Computed values

MgSe₂Zn (space group P4̄m2), Nb(Zn) center, an ordered alloy; DD-RSH-CAM; distance from the Nb atom to its nearest neighbour, Se (charge 0) 2.61 Å; displacement of the Nb atom from the lattice site (charge 0) 0.13 Å